We ran HSE06 hybrid DFT on monoclinic OsSbTe (#14) and found that its volume is 22.0 Å³ per atom.
We ran HSE06 hybrid DFT on silicon-site bismuth in orthorhombic CuInSiO4 (#74) (1 out of 6) and found that its substitution energy is 5.07 eV.
When the (110) surface of Sc3Ru2Al (P4/mmm) (9.1 Å film) is calculated with SOGGA (remark: doubtful), the density of states within about 0.2 eV of the Fermi level is 0.765 states/eV per atom.
When Ge substituting for Si in Nb4AlSiC2 (P-6m2) (1 in 4) is calculated with r2SCAN meta-GGA, the substitution energy is 0.13 eV.
When a neutral selenium vacancy (site 3 of 4) in trigonal ZrPtSe2Te2 (#156) (36-atom supercell) is calculated with HSE06 hybrid DFT, the density of states within about 0.4 eV of the Fermi level is 0.333 states/eV per atom.
When the (010) surface of Sr2AuCu (P21/m) (8.9 Å film) is calculated with HSEsol+SOC, the work function is 2.79 eV.
When a neutral Pt vacancy (12-fold site) in Pt5SnSb (P4/mmm) (28-atom cell, from the pure elements) is calculated with r²SCAN+D3(BJ)-ATM, the formation energy is 0.06 eV.
When a neutral phosphorus vacancy in monoclinic Y4SnPTe2 (#10) (32-atom supercell) is calculated with r2SCAN meta-GGA, the density of states within about 0.4 eV of the Fermi level is 0.334 states/eV per atom.